PtCeSi (P6_3/mmc, No. 194) was studied in DFT-LDA (remark: doubtful: it includes the strain energy of another functional's geometry), where its formation energy equals -1.0 eV per atom.
Au3CoZr2 (P4mm, No. 99) was studied in GGA-PBEsol, where its formation energy equals -0.5 eV per atom.